Calculated properties

At the HSE06 ΔSCF on r2SCAN+rVV10 geometries level, a Hf atom (in C9H24HfN3; bonded to 3 N, and to 3 O of the surface) of the adsorbed product of the step Hf(NEtMe)4 → Hf(NEtMe)3* + NEtMe* on bare m-HfO₂(-111) surface (adsorbed at an areal density of 0.76/nm²) (remark: not checked against measurements; the product may have lower forms; less sure for a transition metal in a compound) shows a core-level Hf 4f7/2 binding-energy shift (relative to Hf bonded to 4 N in gaseous Hf(NEtMe)4) of 1.04 eV.